DFT results

a-Al₂O₃ on bixbyite-type In₂O₃(001), W on In's site with added H (charge +3; spin moment 1 μB; at the interface; nearest its centre are O at 0.9 Å, H at 1.5 Å and W at 1.5 Å) in a stack
functional: PBEsol on HSE06 geometries
remark: atoms' shifts narrowly missed their lab check; one small model of the interface; includes a wider rearrangement of the stack
initial-state O 1s binding energy shift due to the defect, for a single atom 3.7 Å from the defect centre: 0.56 eV
defect-induced initial-state O 1s binding-energy shift for one atom 3.8 Å from the defect center (lower-valued of 2 site types at that distance): 0.86 eV
initial-state O 1s BE shift due to the defect for the atom with the higher of 2 distinct values 3.8 Å from its center: 1.15 eV
initial-state Al 2p binding energy shift due to the defect, for a single atom 4.4 Å from the defect centre: 0.61 eV

monoclinic HfO2(001) on amorphous SiO2, interstitial H (charge +1; 0.6 Å into the amorphous SiO2 from the interface; nearest its centre are H at 0.0 Å, O at 1.0 Å and O at 1.4 Å) in a stack
functional: PBEsol on HSE06 geometries
remark: atoms' shifts narrowly missed their lab check; one small model of the interface
initial-state O 1s binding energy shift due to the defect, for a single atom 2.6 Å from the defect centre: 0.56 eV
initial-state O 1s binding energy shift due to the defect, for a single atom 2.7 Å from the defect centre: 0.38 eV
initial-state O 1s binding energy shift due to the defect, for a single atom 2.8 Å from the defect centre: 0.40 eV
initial-state Si 2p binding energy shift due to the defect, for a single atom 2.8 Å from the defect centre: 0.48 eV
initial-state Hf 4f binding energy shift due to the defect, for a single atom 3.1 Å from the defect centre: 0.41 eV
initial-state O 1s binding energy shift due to the defect, for a single atom 3.1 Å from the defect centre: 0.32 eV

HfO₂/SiO₂ dielectric stack on the (001) surface of Si₀.₇₅Ge₀.₂₅ constrained in plane to the Si lattice constant, Si dangling bond (backed by one Ge, one O and one Si) with added OH (charge 0; 0.2 Å into the amorphous SiO2 from the Si0.75Ge0.25/SiO2 interface at the channel's upper face; nearest its centre are O at 0.5 Å, H at 1.0 Å and Si at 1.3 Å) in a stack
functional: PBEsol on HSE06 geometries
remark: atoms' shifts narrowly missed their lab check; one small model of the interface; the alloy is an ordered stand-in
initial-state O 1s binding energy shift due to the defect, for a single atom 3.8 Å from the defect centre: -0.02 eV
defect-induced initial-state Si 2p binding-energy shift for one atom 4.0 Å from the defect center (lower-valued of 2 site types at that distance): -0.02 eV
initial-state Si 2p BE shift due to the defect for the atom with the higher of 2 distinct values 4.0 Å from its center: 0.05 eV
initial-state Si 2p binding energy shift due to the defect, for a single atom 4.1 Å from the defect centre: -0.03 eV
initial-state O 1s binding energy shift due to the defect, for a single atom 4.4 Å from the defect centre: 0.09 eV
initial-state Ge 2p binding energy shift due to the defect, for a single atom 4.7 Å from the defect centre: -0.01 eV

amorphous HfO2 on amorphous InGaZnO4, O vacancy (charge +2; 2.4 Å into the amorphous InGaZnO4 from the interface; nearest its centre are O at 2.1 Å, In at 2.2 Å and O at 2.4 Å) in a stack
functional: PBEsol on HSE06 geometries
remark: atoms' shifts narrowly missed their lab check; one small model of the interface; includes a wider rearrangement of the stack; atoms move off their sites
initial-state O 1s binding energy shift due to the defect, for a single atom 2.1 Å from the defect centre: -0.27 eV
initial-state In 3d binding energy shift due to the defect, for a single atom 2.2 Å from the defect centre: 0.46 eV
initial-state O 1s binding energy shift due to the defect, for a single atom 2.4 Å from the defect centre: 0.75 eV
initial-state O 1s binding energy shift due to the defect, for a single atom 2.7 Å from the defect centre: 0.29 eV
initial-state In 3d binding energy shift due to the defect, for a single atom 2.7 Å from the defect centre: 0.49 eV
initial-state O 1s binding energy shift due to the defect, for a single atom 2.9 Å from the defect centre: 0.60 eV

amorphous HfO₂ film on a monolayer of WS₂, O dangling bond (backed by two Hf) with Cl in place of the O (charge 0; 1.0 Å into the amorphous HfO2 from the interface; nearest its centre are Cl at 0.0 Å, Hf at 2.4 Å and Hf at 2.7 Å) in a stack
functional: PBEsol on HSE06+D3(BJ) geometries
remark: atoms' shifts narrowly missed their lab check; one small model of the interface
initial-state O 1s binding energy shift due to the defect, for a single atom 3.2 Å from the defect centre: 0.00 eV
initial-state S 2p binding energy shift due to the defect, for a single atom 3.2 Å from the defect centre: -0.08 eV
initial-state S 2p binding energy shift due to the defect, for a single atom 3.5 Å from the defect centre: -0.05 eV
initial-state ΔBE(O 1s) due to the defect (avg. of 3 atoms, 3.6 Å from defect center): 0.04 eV
initial-state O 1s binding energy shift due to the defect, for a single atom 3.8 Å from the defect centre: 0.06 eV
initial-state ΔBE(O 1s) due to the defect (avg. of 2 atoms, 3.9 Å from defect center): 0.03 eV

film of SiO₂ on (110) Si₀.₇₅Ge₀.₂₅ fully strained to Si, O dangling bond (backed by one Si) with F in place of the O (charge 0; 5.8 Å into the amorphous SiO2 from the interface; nearest its centre are F at 0.0 Å, Si at 1.6 Å and O at 2.6 Å) in a stack
functional: PBEsol on HSE06 geometries
remark: atoms' shifts narrowly missed their lab check; one small model of the interface
initial-state O 1s binding energy shift due to the defect, for a single atom 4.2 Å from the defect centre: 0.01 eV

model 2 of an amorphous SiO₂ film on amorphous InGaZnO₄, O vacancy with 2 N in place of 2 O beside it (charge 0; 2.6 Å into the amorphous InGaZnO4 from the interface; nearest its centre are Ga at 1.0 Å, N at 1.1 Å and N at 2.0 Å) in a stack
functional: PBEsol on HSE06 geometries
remark: atoms' shifts narrowly missed their lab check; one small model of the interface; includes a wider rearrangement of the stack; atoms move off their sites
initial-state O 1s binding energy shift due to the defect, for a single atom 4.7 Å from the defect centre: 0.07 eV

amorphous Al₂O₃ on an amorphous In₃GaZn₂O₈ substrate, O vacancy (charge 0; 0.6 Å into the amorphous In3GaZn2O8 from the interface; nearest its centre are Al at 1.6 Å, In at 1.8 Å and Ga at 2.4 Å) in a stack
functional: PBEsol on HSE06 geometries
remark: atoms' shifts narrowly missed their lab check; one small model of the interface
initial-state O 1s binding energy shift due to the defect, for a single atom 3.3 Å from the defect centre: -0.43 eV
initial-state O 1s binding energy shift due to the defect, for a single atom 3.6 Å from the defect centre: -0.11 eV
initial-state Zn 2p binding energy shift due to the defect, for a single atom 3.7 Å from the defect centre: 0.06 eV
initial-state Zn 2p binding energy shift due to the defect, for a single atom 3.9 Å from the defect centre: -0.03 eV

Si(001)/SiO₂/HfO₂ stack, O vacancy (charge +2; 1.6 Å into the amorphous HfO2 from the SiO2/HfO2 interface nearest the channel's upper face; nearest its centre are O at 1.1 Å, O at 1.5 Å and Hf at 2.0 Å) in a stack
functional: PBEsol on HSE06 geometries
remark: atoms' shifts narrowly missed their lab check; one small model of the interface; includes a wider rearrangement of the stack; atoms move off their sites; the defect has rebonded away from its first site
initial-state ΔBE(O 1s) due to the defect (avg. of 2 atoms, 2.9 Å from defect center): 0.39 eV
initial-state Si 2p binding energy shift due to the defect, for a single atom 2.9 Å from the defect centre: 0.39 eV
initial-state O 1s binding energy shift due to the defect, for a single atom 3.0 Å from the defect centre: -0.16 eV
defect-induced initial-state O 1s binding-energy shift for one atom 3.1 Å from the defect center (lower-valued of 2 site types at that distance): 0.20 eV
initial-state O 1s BE shift due to the defect for the atom with the higher of 2 distinct values 3.1 Å from its center: 0.31 eV
change in O 1s binding energy on introducing the defect (initial-state model, single-atom value, 3rd highest among 3 kinds of site 3.4 Å from the defect centre): -0.05 eV

o-Hf₀.₅Zr₀.₅O₂(100) on a-SiO₂, O vacancy (charge 0; 0.4 Å into the orthorhombic Hf0.5Zr0.5O2 from the interface; nearest its centre are Si at 1.3 Å, Hf at 2.0 Å and Zr at 2.3 Å) in a stack
functional: PBEsol on HSE06 geometries
remark: atoms' shifts narrowly missed their lab check; one small model of the interface; the alloy is an ordered stand-in
initial-state O 1s binding energy shift due to the defect, for a single atom 3.4 Å from the defect centre: 0.00 eV
initial-state O 1s binding energy shift due to the defect, for a single atom 3.5 Å from the defect centre: -0.03 eV
initial-state Si 2p binding energy shift due to the defect, for a single atom 3.6 Å from the defect centre: -0.11 eV
initial-state O 1s binding energy shift due to the defect, for a single atom 3.6 Å from the defect centre: -0.11 eV
initial-state Si 2p binding energy shift due to the defect, for a single atom 3.8 Å from the defect centre: -0.02 eV

amorphous Al2O3 on amorphous InGaZnO4, Sn on Ga's site with added H (charge +2; 1.1 Å into the amorphous InGaZnO4 from the interface; nearest its centre are O at 0.9 Å, H at 1.2 Å and Sn at 1.2 Å) in a stack
functional: PBEsol on HSE06 geometries
remark: atoms' shifts narrowly missed their lab check; one small model of the interface; includes a wider rearrangement of the stack
defect-induced initial-state O 1s binding-energy shift for one atom 3.1 Å from the defect center (lower-valued of 2 site types at that distance): 0.26 eV
initial-state O 1s BE shift due to the defect for the atom with the higher of 2 distinct values 3.1 Å from its center: 0.45 eV
defect-induced initial-state O 1s binding-energy shift for one atom 3.2 Å from the defect center (lower-valued of 2 site types at that distance): 0.06 eV
initial-state O 1s BE shift due to the defect for the atom with the higher of 2 distinct values 3.2 Å from its center: 0.44 eV
initial-state O 1s binding energy shift due to the defect, for a single atom 3.3 Å from the defect centre: 0.51 eV
initial-state Zn 2p binding energy shift due to the defect, for a single atom 3.5 Å from the defect centre: 0.31 eV

amorphous HfO₂/amorphous SiO₂ stack sandwiched between TiN(001) electrodes with 1.7 additional oxygen atoms/nm², Cl on O's site (2.4 Å into the amorphous HfO2 from the electrode's outer plane; nearest its centre are Cl at 0.0 Å, Hf at 2.4 Å and Hf at 2.5 Å) in a stack
functional: PBEsol on r²SCAN geometries
remark: atoms' shifts narrowly missed their lab check; one small model of the interface; the stack has a lower, rebuilt form; includes a wider rearrangement of the stack
defect-induced initial-state O 1s binding-energy shift for one atom 3.1 Å from the defect center (lower-valued of 2 site types at that distance): -0.28 eV
initial-state O 1s BE shift due to the defect for the atom with the higher of 2 distinct values 3.1 Å from its center: -0.03 eV
initial-state N 1s binding energy shift due to the defect, for a single atom 3.2 Å from the defect centre: 0.13 eV
defect-induced initial-state O 1s binding-energy shift for one atom 3.3 Å from the defect center (lower-valued of 2 site types at that distance): 0.35 eV
initial-state O 1s BE shift due to the defect for the atom with the higher of 2 distinct values 3.3 Å from its center: 0.68 eV
initial-state Hf 4f binding energy shift due to the defect, for a single atom 3.3 Å from the defect centre: -0.19 eV